MoTeSe in Pnma, No. 62
functional: r²SCAN+D4
bulk modulus: 39 GPa

Ba2Zr2O5 in P4/mmm, No. 123
functional: r2SCAN
bulk modulus: 117 GPa

GdCo12B6 in R-3m, No. 166
functional: r2SCAN
bulk modulus: 217 GPa

scandium orthoaluminate perovskite in Pnma, No. 62
functional: r2SCAN
bulk modulus: 229 GPa
measured: bulk modulus 218 GPa (orthorhombic perovskite, 298 K)

Ti3Nb13 in Amm2, No. 38
functional: r2SCAN
bulk modulus: 159 GPa

LiLa3MnO7 in P21/m, No. 11
functional: r²SCAN+U
bulk modulus: 127 GPa

Pt6Cu5As in Immm, No. 71
functional: r2SCAN
bulk modulus: 207 GPa

La5Ru19Sb12 in P-62m, No. 189
functional: r2SCAN
bulk modulus: 158 GPa

CoCrTeO6 in P21212, No. 18
functional: r²SCAN+U+rVV10
bulk modulus: 69 GPa

Ta5W11 in Pm, No. 6
functional: r²SCAN+rVV10
bulk modulus: 289 GPa

Sr6La2Bi3Sb3 in C2, No. 5
functional: r2SCAN
bulk modulus: 37 GPa

Lu5In4 in P63/mcm, No. 193
functional: r²SCAN+rVV10
bulk modulus: 67 GPa

NiCu8 in P-3m1
functional: r2SCAN
bulk modulus: 170 GPa

Pm2HgSe in P4/mmm
functional: r2SCAN
bulk modulus: 67 GPa

stannous hydrogen phosphate in P21/c, No. 14
functional: r²SCAN+rVV10
bulk modulus: 33 GPa

GeSb2Te4 in R3m
functional: r²SCAN+rVV10
bulk modulus: 33 GPa